First-principles data

In the lab, NaNbO3 (Pbcm) shows a formation enthalpy of -1315.9 kJ/mol, or -2.7277 eV/atom (298 K). Calculations on rhombohedral sodium niobium oxide in R3c, No. 161 with DFT (r2SCAN) (remark: doubtful: it includes the strain energy of another functional's geometry) yield a formation energy of -2.8 eV/atom.

With PBE+U, we obtain for Li2Ba3V4O13 in I4/mmm, No. 139 a largest spin moment on one atom of 0.910 μB.